{"compound": "Re3MoO12", "space_group": "P4/mmm, no. 123", "system": "neutral Mo on the Re site (site 2 of 2), 32 atoms/cell", "method": "DFT-r2SCAN", "mean outward shift of the defect site's first shell of neighbours [Å]": 0.017, "largest shift of a host atom [Å]": 0.017}
{"compound": "Ga3Al2P4As", "space_group": "Cm, no. 8", "system": "neutral Ga on the P site (site 3 of 4), 30 atoms/cell", "method": "DFT-PBEsol", "mean outward shift of the defect site's first shell of neighbours [Å]": 0.083, "largest shift of a host atom [Å]": 0.129}
{"compound": "SrCaPBr", "space_group": "P4/mmm, no. 123", "system": "neutral Ca on the Sr site, 32 atoms/cell", "method": "DFT-PBEsol", "mean outward shift of the defect site's first shell of neighbours [Å]": -0.058, "largest shift of a host atom [Å]": 0.058}
{"compound": "GaAl2PAs2", "space_group": "P3m1, no. 156", "system": "neutral As monovacancy (next to 4 Al), 24 atoms/cell", "method": "DFT-PBEsol", "mean outward shift of the defect site's first shell of neighbours [Å]": -0.221, "largest shift of a host atom [Å]": 0.310}